DFT results

When the Ag interstitial (Ag_i) in diamond cubic Si is calculated with r2SCAN with HSE06 band edges, the charge-state transition level (0/+1) referenced to the VBM is 1.12 eV and the charge-state transition level (0/+1) under the CBM is 0.03 eV.
When Fe at the Te position (Fe_Te) in gamma-TeO2 is calculated with r2SCAN with HSE06 band edges, the 0–0 transition energy for hole capture starting from charge state -2 is 2.92 eV, the lattice relaxation energy for hole capture by the -2 charge state is 1.15 eV, the ⟨ħω⟩ (h⁺ capture, initial q = -2) is 50 meV, the Huang–Rhys factor (lower bound) for hole capture in the -2 charge state is 23.0, the classical hole capture barrier (q = -2) is 0.68 eV and the photoluminescence peak energy for radiative recombination of a valence-band hole with the defect in charge state -2 is 1.77 eV.
We ran r2SCAN+rVV10 on the (010) surface of ordered Hg0.5Cd0.5Te (Pmn21) (terminated by half a plane of HgTe over CdTe, from the bulk band edges) and found that its VBM depth below vacuum is 5.5 eV.
When the (100) surface of Cs3MgH5 (I4/mcm) (terminated by Cs over 2 H, from the bulk band edges) is calculated with DFT-r2SCAN, the VBM depth below vacuum is 3.1 eV.